DFT results

PBEsol+D3 run on cinnabar (HgS) [P3221], -1.6% biaxial strain in the (11-20) plane finished: energy difference ΔE with respect to the unstrained lattice = 3.861 meV atom⁻¹, mean in-plane stress (negative in compression) = -1.938 GPa
DFT-LDA run on NaAgZnSiTe4 [I-4] (remark: doubtful: the cell and its end members may not have kept one structure) finished: E_mix (ref. Na2ZnSiTe4 and Ag2ZnSiTe4, both I-4) = 12.39 meV atom⁻¹
r2SCAN meta-GGA run on LaRuAs2 [R-3m] finished: B0 = 112 GPa
MACE-MPA-0 (machine-learned potential) run on PdAgC2 [R-3m] (remark: doubtful: it relaxed to a cell whose proportions differ from the given one's by over 8%) finished: average volume per atom = 14 Å³/atom
DFT-LDA run on Rb2TlI3 [Immm], +0.75% biaxial strain in the (001) plane finished: average volume per atom = 43 Å³/atom
r2SCAN meta-GGA run on CdZn8 [I4/mmm] finished: minimum optical phonon frequency ω_min at the Γ point (imaginary modes negative) = 55.60 cm-1
WC run on Cs2CdSnBr6 [Fm-3m] (remark: without LO-TO splitting) finished: highest phonon wavenumber at q = 0 (without LO–TO splitting) = 170 cm-1
PET-MAD-S 1.6 (machine-learned potential) run on Zr3GaC [Pm-3m] finished: minimum optical phonon frequency ω_min at the Γ point (imaginary modes negative) = 107.2 cm-1
r2SCAN meta-GGA run on WMo2CoRu [Fmm2] finished: average volume per atom = 14 Å³/atom
HSE06 hybrid DFT run on MgCd3S4 [P-43m], -1.6% biaxial strain in the (001) plane (remark: without LO-TO splitting) finished: highest phonon wavenumber at q = 0 (without LO–TO splitting) = 337 cm-1
vdW-DF3-opt2 run on InSiS3 [P-31m], (0001)-plane biaxial strain: -1% finished: minimum optical phonon frequency ω_min at the Γ point (imaginary modes negative) = 46.98 cm-1
DFT (PBEsol) run on Zr4PdAg [Cmmm] finished: minimum optical phonon frequency ω_min at the Γ point (imaginary modes negative) = 34.82 cm-1
r2SCAN+rVV10 run on VHf2S2Se4 [C2] finished: minimum optical phonon frequency ω_min at the Γ point (imaginary modes negative) = 51.95 cm-1
vdW-DF-cx run on LaIrP [I41md] finished: near-Fermi-level density of states (DOS, window half-width ≈ 0.2 eV) = 0.606 states/eV per atom
DFT (PBEsol) run on Ti4Ir3RhSb4 [P-43m] finished: longitudinal wave velocity of the polycrystalline aggregate = 5.086 km s⁻¹, shear sound speed (polycrystalline) = 2.583 km s⁻¹, elastic Debye temperature θD = 323.7 K
OFR2 run on FeNiCo2Ge8 [Immm] finished: near-Fermi-level density of states (DOS, window half-width ≈ 0.4 eV) = 0.434 states/eV per atom
HSE06 hybrid DFT run on A15 V3Ir, +1.5% strain applied along the [001] axis (remark: without LO-TO splitting) finished: highest phonon wavenumber at q = 0 (without LO–TO splitting) = 327 cm-1
HSE06 hybrid DFT run on KAg2PSe4 [I-42m] finished: formation energy per atom = -0.5 eV per atom
rSCAN run on CrB-type YGe [Cmcm] finished: near-Fermi-level density of states (DOS, window half-width ≈ 0.2 eV) = 0.459 states/eV per atom, mean Fermi velocity ⟨vF⟩ = 4.949 10⁵ m/s
SevenNet-l3i5 (machine-learned potential) run on RbLi2F3 [Immm] finished: minimum optical phonon frequency ω_min at the Γ point (imaginary modes negative) = 85.47 cm-1
r2SCAN meta-GGA run on Al7N3Sb4 [R3] finished: harmonic mean of the directional hole effective masses = 0.905 m₀
PET-OMAD-S (machine-learned potential) run on In3Ga2AlSb6 [C222] finished: G_Hill = 23.21 GPa, Hill Young's modulus EH = 59.12 GPa, νH = 0.273, HV (empirical estimate) = 3.505 GPa, longitudinal wave velocity of the polycrystalline aggregate = 3.699 km s⁻¹, shear sound speed (polycrystalline) = 2.066 km s⁻¹
DFT (PBEsol) run on In2S3 [R-3c], +1% (10-10) biaxial strain, out-of-plane dimension fixed finished: calculated Eg (direct) = 0.513 eV; vs experimental value: unstrained In2S3 (β, tetragonal, spinel type, I41/amd): smallest direct gap = 2.03 eV
DFT-LDA run on RuAuO3 [Pmmm] finished: near-Fermi-level density of states (DOS, window half-width ≈ 0.2 eV) = 0.421 states/eV per atom